Calculated properties

RPBE//r2SCAN+rVV10 gives the removal of one surface atom as SiCl2(g) on mixed H/Cl-terminated Si(110), made from the one-H-per-top-Si-atom surface by replacing 2.4 H per nm² with Cl (surface area of 1.25 nm² per cell) (remark: not checked against measurements; an upper bound) a removal energy (at the easiest site found, with any ligands taken from the surface) of 3.96 eV.

RPBE//r2SCAN+rVV10 predicts that the removal of one surface atom as SiBr4(g) on originally pristine α-quartz SiO₂(0001) siloxane surface that has adsorbed 7.0 HBr per square nanometer (surface area of 1.44 nm² per cell) (remark: not checked against measurements; a rebuilt layer, which a real surface needn't reach; an upper bound) has a removal energy (at the easiest site found, with any ligands taken from the surface) of -0.10 eV.

HSE06//r2SCAN+rVV10 gives the removal of one surface atom as SiCl4(g) on initially bare β-Si3N4(10-10), after adsorbing 6.0 Cl per nm² (1.32 nm² cell) (remark: not checked against measurements; a rebuilt layer, which a real surface needn't reach; an upper bound) a removal energy (at the easiest site found, with any ligands taken from the surface) of 5.50 eV.

RPBE//r2SCAN+rVV10 predicts that the removal of one surface atom as AlF3(g) on fluorinated α-Al₂O₃(0001) [15.3 bridging F nm⁻², 2.9 O nm⁻² → 2 F each] (surface area of 1.37 nm² per cell) (remark: not checked against measurements; a rebuilt layer, which a real surface needn't reach; an upper bound) has a removal energy (at the easiest site found, with any ligands taken from the surface) of 1.44 eV.

HSE06//r2SCAN+rVV10 gives the removal of one surface atom as ZrCl4(g) on hydroxylated (1̄11)-oriented monoclinic ZrO₂ with 4.5 bridging OH nm⁻², plus 4.5 adsorbed HCl nm⁻² (surface area of 1.33 nm² per cell) (remark: not checked against measurements; a rebuilt layer, which a real surface needn't reach; an upper bound) a removal energy (at the easiest site found, with any ligands taken from the surface) of 6.13 eV.

r2SCAN+rVV10 predicts that the removal of one surface atom as CuH(g) on H adsorbed on clean Cu(111), coverage 6.1 nm⁻² (surface area of 0.66 nm² per cell) (remark: not checked against measurements; an upper bound) has a removal energy (at the easiest site found, with any ligands taken from the surface) of 4.59 eV.

r2SCAN+rVV10 predicts that the removal of one surface atom as ZnF2(g) on initially bare wurtzite ZnO(10-10), after adsorbing 6.0 HF per nm² (1.34 nm² cell) (remark: not checked against measurements; a rebuilt layer, which a real surface needn't reach; an upper bound) has a removal energy (at the easiest site found, with any ligands taken from the surface) of 3.74 eV.

RPBE//r2SCAN+rVV10 predicts that the removal of one surface atom as InCl3(g) on initially bare bixbyite In₂O₃(111) surface at an adsorbed HCl coverage of 5.1 nm⁻² (surface area of 1.78 nm² per cell) (remark: not checked against measurements; a rebuilt layer, which a real surface needn't reach; an upper bound) has a removal energy (at the easiest site found, with any ligands taken from the surface) of 1.33 eV.

RPBE//r2SCAN+rVV10 gives the removal of one surface atom as H2O(g) on anatase TiO₂(101) with 3.4 HF per nm² adsorbed on the clean surface (surface area of 1.16 nm² per cell) (remark: not checked against measurements; a rebuilt layer, which a real surface needn't reach; an upper bound) a removal energy (at the easiest site found, with any ligands taken from the surface) of 0.53 eV.

HSE06//r2SCAN+rVV10 predicts that the removal of one surface atom as GeBr(g) on Ge(100) slab with Br surface coverage of 1.6 atoms per square nanometre, built from the bare p(2×2) surface with buckled dimers (surface area of 1.28 nm² per cell) (remark: not checked against measurements; an upper bound) has a removal energy (at the easiest site found, with any ligands taken from the surface) of 4.15 eV.

RPBE//r2SCAN+rVV10 gives the removal of one surface atom as Ru(g) on initially bare RuAl(110), after adsorbing 1.0 F per nm² (1.00 nm² cell) (remark: not checked against measurements; an upper bound; r2SCAN+rVV10's magnetism here may be an artefact) a removal energy (at the easiest site found, with any ligands taken from the surface) of 6.06 eV.

HSE06//r2SCAN+rVV10 predicts that the removal of one surface atom as PCl3(g) on InP(110) (initially clean) + 2.0 HCl(ads) per nm² (surface area of 1.47 nm² per cell) (remark: not checked against measurements; an upper bound) has a removal energy (at the easiest site found, with any ligands taken from the surface) of 5.05 eV.